Computed values

Task: estimate the VASP (PBEsol, Makov-Payne) result for carbon in +2%-strained Al18Ga30N48.
Answer: (+/−) level depth -0.205 eV and U value of the defect 0.591 eV

Task: estimate the VASP (PBEsol, Makov-Payne) result for carbon in −1%-strained Al37Ga8In3N48.
Answer: (+/−) level depth 0.531 eV and photoionization energy 0.973 eV

Task: estimate the HSE (32% exact exchange) with Kumagai-Oba charge correction result for the Sn point defect in the Al10Ga36In2N48 host.
Answer: (+/−) level depth -0.328 eV and U value of the defect 0.721 eV

Q: What does our DFT code (r²SCAN, Freysoldt) give for the Sn point defect in the Al48N48 host?
A: The (+/−) level depth is 0.961 eV, the U value of the defect is -0.301 eV and the photoionization energy is 2.21 eV.

Q: What does our DFT code (r²SCAN, Freysoldt) give for Sn in Al30Ga18N48 at +1% strain?
A: The (+/−) level depth is -0.000195 eV and the U value of the defect is 0.0932 eV.

Q: What does HSE (32% exact exchange) with Kumagai-Oba charge correction give for tin in −2%-strained Al28Ga19B1N48?
A: The (+/−) level depth is 0.396 eV, the U value of the defect is -0.0542 eV and the photoionization energy is 1.66 eV.

Q: What does VASP (PBEsol, Makov-Payne) give for germanium in +1%-strained Al28Ga20N48?
A: The (+/−) level depth is -0.465 eV, the U value of the defect is 1.02 eV and the photoionization energy is 1.13 eV.

Task: estimate the VASP (PBEsol, Makov-Payne) result for carbon in +0.6%-strained Al16Ga30In2N48.
Answer: (+/−) level depth -0.417 eV, U value of the defect 0.905 eV and photoionization energy 0.595 eV

Task: estimate the HSE (32% exact exchange) with Kumagai-Oba charge correction result for Se in Al39Ga9N48 at −2% strain.
Answer: (+/−) level depth 0.375 eV, U value of the defect 0.286 eV and photoionization energy 1.42 eV

Task: estimate the VASP (PBEsol, Makov-Payne) result for tin in −1%-strained Al22Ga26N48.
Answer: (+/−) level depth -0.271 eV and U value of the defect 0.625 eV

Q: What does our DFT code (r²SCAN, Freysoldt) give for tin in −1.5%-strained Al27Ga21N48?
A: The (+/−) level depth is 0.0517 eV, the U value of the defect is -0.0142 eV and the photoionization energy is 1.36 eV.

Q: What does our DFT code (r²SCAN, Freysoldt) give for germanium in −1.5%-strained Al20Ga26B2N48?
A: The (+/−) level depth is -0.613 eV and the U value of the defect is 1.32 eV.

Task: estimate the HSE (32% exact exchange) with Kumagai-Oba charge correction result for tin in +2%-strained Al14Ga34N48.
Answer: (+/−) level depth -0.287 eV and U value of the defect 0.649 eV

Task: estimate the VASP (PBEsol, Makov-Payne) result for carbon in +1%-strained Al30Ga12In6N48.
Answer: (+/−) level depth 0.0799 eV, U value of the defect 1.60 eV and photoionization energy 0.908 eV

Q: What does our DFT code (r²SCAN, Freysoldt) give for Si in Al46Ga2N48 at +1.5% strain?
A: The (+/−) level depth is -0.168 eV, the U value of the defect is 0.450 eV and the photoionization energy is 1.27 eV.

Task: estimate the HSE (32% exact exchange) with Kumagai-Oba charge correction result for the O point defect in the Al26Ga22N48 host.
Answer: (+/−) level depth 0.299 eV and U value of the defect -0.267 eV